Calculations on Pt incorporated on the Cu sublattice in chalcopyrite CuBS2 (sublattice concentration 1/8) with DFT (PBEsol) (remark: doubtful) yield an energy of substitution of 1.61 eV. With HSE03, we obtain for K incorporated on the La sublattice (site 3 of 3) in BaLa5Sb6 (C2/m, No. 12) (sublattice concentration 1/15) a D(E) averaged from about 0.4 eV below to about 0.4 eV above EF of 0.534 states/eV per atom. Calculations on barium indate (Ba2In2O5) (P4/mmm, No. 123) with r2SCAN meta-GGA yield an E_form of -2.27 eV per atom. With HISS, we obtain for Bi substituting for Sn in TiRuIrSn (I-4m2) (1 in 8) a D(E) averaged from about 0.4 eV below to about 0.4 eV above EF of 0.233 states/eV per atom. Calculations on P incorporated on the S sublattice in ordered HgS0.25Se0.75 (P3m1, No. 156) (sublattice concentration 1/4) with r2SCAN meta-GGA yield a calculated HOMO-LUMO gap of 0.000 eV. With rMS-RPBEl, we obtain for CaV2Ga4 (I4/mmm, No. 139) (remark: doubtful: it includes the strain energy of another functional's geometry) an E_form of -0.32 eV per atom. Calculations on As incorporated on the Cu sublattice in delafossite ScCuO2 (R-3m, No. 166) (sublattice concentration 1/7) with r2SCAN meta-GGA (remark: doubtful: differences from other cells or methods may come from unequal k-meshes, smearings or other settings) yield a highest spin magnetic moment among all atomic sites of 0.330 μB. Calculations on CoRhF6 (R-3, No. 148) with r²SCAN+rVV10 yield an E_form of -2.00 eV per atom.